Q: What does r²SCAN+D3(BJ) give for Ta4Se3S5 (Cm)?
A: The E$_{form}$ is -1.13 eV/atom.

Task: estimate the DFT (PBEsol) result for a (110)-oriented HfZr$_{2}$NbN$_{4}$ surface (P4/mmm) (11.2 Å film).
Answer: work function 2.53 eV

Task: estimate the AM05 result for a hafnium dopant on a zirconium site (HfZr) in Zr$_{2}$SbP (P6$_{3}$/mmc) (1 in 16).
Answer: density of states within about 0.4 eV of the Fermi energy 0.310 states/eV per atom

Task: estimate the HSE06 hybrid DFT result for a (11$\bar{2}$0)-oriented MgPbSSe surface (P$\bar{6}$m2) (4.0 Å film).
Answer: ionization potential (IP) 5.83 eV

Task: estimate the DFT-LDA result for Zr$_{5}$NbAu$_{2}$ (P$\bar{4}$m2).
Answer: calculated E$_{g}$ 0.00 eV

Q: What does r2SCAN meta-GGA give for Co5Ga3Sn2 (P21/m) (remark: doubtful: a missing or small moment may come from starting with too little spin, or none)?
A: The density of states within about 0.4 eV of the Fermi energy is 0.984 states/eV per atom.

Task: estimate the DFT (PBEsol) result for a neutral Ag-on-Pd antisite in Pd2AgZn (Fm-3m) (32-atom cell).
Answer: density of states within about 0.4 eV of the Fermi energy 0.254 states/eV per atom

Task: estimate the r²SCAN-L result for a neutral vacant scandium site (VSc) (site 3 of 3) in Sc$_{5}$AuAl$_{4}$ (P4/mmm) (40-atom cell).
Answer: density of states within about 0.4 eV of the Fermi energy 0.592 states/eV per atom

Q: What does r²SCAN+D3(BJ) give for Ruddlesden-Popper Ba2SnO4 (I4/mmm)?
A: The calculated widest band gap in the vicinity of the Fermi level is 3.458 eV and the calculated electronic gap between occupied and empty levels is 3.458 eV.

Q: What does rVV10 give for a (100)-oriented BaPd$_{2}$P$_{4}$ surface (I4/mmm) (13.6 Å film)?
A: The surface energy σ is 0.67 J m-2.

Task: estimate the DFT (PBEsol) result for a neutral H interstitial in La2Ir4Sn3Ge (P-4m2) (30-atom cell).
Answer: density of states within about 0.4 eV of the Fermi energy 0.514 states/eV per atom

Q: What does DFT-LDA give for a (11$\bar{2}$0)-oriented GaAlAsSb surface (R3m) (10.4 Å film)?
A: The ionization potential (IP) is 4.97 eV.

Q: What does WC give for a silicon dopant on a gallium site (SiGa) in PtAuGa$_{2}$ (P$\bar{3}$m1) (16.7% Si)?
A: The density of states within about 0.4 eV of the Fermi energy is 0.414 states/eV per atom.

Task: estimate the PBEsol+DMFT result for the (110) surface of Co2ZnSi (Fm-3m) (3.9 Å film).
Answer: max. long-lived d moment (PM state) 0.477 μB, maximum short-time (τ = 0) d-shell moment 1.405 μB and quasiparticle mass renormalization 1.982

Task: estimate the r2SCAN meta-GGA result for a sheet of ZrSnTe3S.
Answer: avg. NN distance r$_{NN}$ 2.726 Å, vertical distance between the top and bottom atoms 3.402 Å, lattice parameter a 3.911 Å, length of lattice vector b 7.288 Å, average nearest-neighbor distance around Te (CN = 3) 2.945 Å and average nearest-neighbor distance around S (CN = 3) 2.785 Å

Q: What does DFT (PBEsol) give for neutral interstitial helium (He$_{i}$) in RbGeVCl$_{6}$ (P312) (27-atom cell, from the pure elements)?
A: The defect formation enthalpy ΔH$_{f}$ is 0.05 eV.

Task: estimate the r2SCAN meta-GGA result for a (010)-oriented SrMg$_{5}$In$_{2}$ surface (Immm) (13.0 Å film).
Answer: calculated E$_{g}$ 0.00 eV

Task: estimate the r²SCAN+rVV10 result for a neutral vacant nickel site (VNi) (5-fold site) in Ni$_{5}$Si$_{3}$ (P6$_{3}$/mcm) (32-atom cell, Ni-rich).
Answer: defect formation enthalpy ΔH$_{f}$ 1.13 eV

Q: What does DFT (PBEsol) give for MgCd2Hg2Se5 (I-4m2)?
A: The incompressibility is 51 GPa.

Task: estimate the r2SCAN meta-GGA result for neutral antisite copper on the ytterbium sublattice (CuYb) in YbCu$_{2}$ (P6$_{3}$/mmc) (36-atom cell, Yb-rich).
Answer: defect formation enthalpy ΔH$_{f}$ 1.19 eV

Task: estimate the WC result for the (110) surface of Sc3PdNi2 (P4/mmm) (6.7 Å film) (remark: doubtful: it includes the strain energy of another functional's geometry).
Answer: surface energy σ 1.59 J m-2

Task: estimate the DFT (PBEsol) result for BaSrMn$_{2}$F$_{12}$ (R$\bar{3}$m).
Answer: stiffness matrix element C44 23.50 GPa, maximum zone-centre phonon frequency ω$_{max}$ of the modelled cell 617.9 cm^-1, maximum local spin moment 2.688 μB, MCA energy (positive for easy-axis anisotropy) -0.009 meV atom⁻¹, K$_{u}$ -0.117 MJ/m³ and orbital magnetic moment μ$_{L}$ of the most magnetic species -0.022 μB

Task: estimate the optPBE-vdW result for a slab cut parallel to the (001) plane of ScPdGa (about 8 Å thick, with Al for the outermost Ga).
Answer: density of states within about 0.2 eV of the Fermi energy 0.788 states/eV per atom

Q: What does HSE06 hybrid DFT give for TiPt$_{2}$Al (P4/mmm)?
A: The density of states within about 0.2 eV of the Fermi energy is 0.477 states/eV per atom and the Fermi-surface average of v$_{F}$ is 4.556 10⁵ m/s.